Computed values

With DD-PBE0 on HSE06 geometries, we obtain for S on O's site next to interstitial Cu in monoclinic HfO2 (P21/c) (charge 0, spin 1/2, on the O site with 3 Hf at a mean 2.08 Å, about C1 symmetry, nucleus: S with 1 Cu at 2.20 Å and 3 Hf at 2.42 to 2.54 Å, part of the defect, 2.2 Å from the atom with the most spin) (remark: this charge is never the stable one; the isotropic part lacks core polarization) an isotropic component of the sulfur-33 hyperfine interaction of 2.54 MHz and a ³³S axial hyperfine coupling constant b (where A∥ = a + 2b) of 0.78 MHz.